Computed values

| compound | case | theory | remark | result |
|---|---|---|---|---|
| α-cristobalite SiO₂(101) with 4.9 Q³ silanols/nm² | C atom (in C8H19HfN2O2; bonded to 2 O and C) of the adsorbed product of the step O-Hf(NEtMe)3* + AcOH → O-Hf(NEtMe)2(OAc)* + HNEtMe (earlier: Hf(NEtMe)4 binds at O-H and loses NEtMe as HNEtMe), adsorbate coverage of 0.61 per nm² | r²SCAN ΔSCF on r²SCAN+rVV10 geometries | not checked against measurements; the product may have lower forms | initial-state contribution to the C 1s core-level shift relative to C bonded to 2 O and C in gas-phase AcOH 0.61 eV |
| TiN(111) slab capped by a complete layer of NH in place of the next N plane | C atom (in C6H18N3Ti; bonded to 3 H and N; one of 2 alike) of the adsorbed product of the step N-Ti(NEtMe)3* + NH3 → N-Ti(NH2)(NEtMe)2* + HNEtMe (earlier: Ti(NEtMe)4 binds at N-H and loses NEtMe as HNEtMe), adsorbate coverage of 1.08 per nm² | r²SCAN ΔSCF on r²SCAN+rVV10 geometries | not checked against measurements; an idealized termination; the product may have lower forms | initial-state part of the C 1s shift (relative to C bonded to 3 H and N in gaseous Ti(NEtMe)4, a mean over 4 such atoms, after adding the adsorbate-free surface's work function) -0.87 eV |
| bare Cu(111) | C atom (bonded to 3 H and N; one of 6 alike) of intact adsorbed P(NMe2)3, coverage 1.14 per nm² | r²SCAN ΔSCF on r²SCAN+rVV10 geometries | not checked against measurements | initial-state part of the C 1s shift (relative to C bonded to 3 H and N in gaseous P(NMe2)3, after adding the adsorbate-free surface's work function) 1.71 eV |
| SiO2 on 4H-SiC(1-100) | C atom (bonded to 1 C at 1.46 Å and 3 Si at 1.89 to 1.91 Å; bonded to the added C; 0.3 Å into the 4H-SiC from the interface) at interstitial C (charge -1; spin moment 1 μB; 1.1 Å into the amorphous SiO2 from the interface) in a stack | PBEsol ΔSCF on HSE06 geometries | atoms' shifts narrowly missed their lab check; one small model of the interface; includes a wider rearrangement of the stack; atoms move off their sites | initial-state C 1s binding energy shift relative to the same atom in the defect-free structure -1.18 eV; core-hole screening contribution to the C 1s shift with respect to the same atom in the absence of the defect 0.04 eV |